{"formula": "TaN", "sg": "P6₃/mmc", "xc": "PET-OMat-S (machine-learned potential)", "θD from the mean sound velocity [K]": 525.7}
{"formula": "In₃Ga₂AlSb₆", "sg": "C222", "xc": "PET-OMAD-S (machine-learned potential)", "θD from the mean sound velocity [K]": 216.6}
{"formula": "Ge3Si7", "sg": "Cm", "xc": "Tersoff (force field)", "θD from the mean sound velocity [K]": 486.7}
{"formula": "GaAl₂BSb₄", "sg": "Pm", "xc": "MACE-MPA-0+D3(BJ) (machine-learned potential)", "θD from the mean sound velocity [K]": 262.6}
{"formula": "InAl5P2As4", "sg": "Pmm2", "xc": "GFN1-xTB (tight binding)", "θD from the mean sound velocity [K]": 308.5}
{"formula": "Ge3Sn3N8", "sg": "Pm", "xc": "MACE-MPA-0 (machine-learned potential)", "θD from the mean sound velocity [K]": 373.1}
{"formula": "Sr₂NbTiO₆", "sg": "P4/mmm", "xc": "GGA-PBEsol", "θD from the mean sound velocity [K]": 621.6}
{"formula": "Nb2MnCoSb2", "sg": "R3m", "xc": "GGA-PBE", "θD from the mean sound velocity [K]": 384.7}
{"formula": "HfMoN₂", "sg": "P6̄m2", "xc": "GGA-PBE", "θD from the mean sound velocity [K]": 487.4}
{"formula": "FeMo", "sg": "Pm-3m", "xc": "GGA-PBE", "θD from the mean sound velocity [K]": 372.0}
{"formula": "ZnSnO₃", "sg": "C2/m", "xc": "r²SCAN", "θD from the mean sound velocity [K]": 411.5}
{"formula": "Ga₇AlP₃As₅", "sg": "Cm", "xc": "PET-OMAD-S (machine-learned potential)", "θD from the mean sound velocity [K]": 343.4}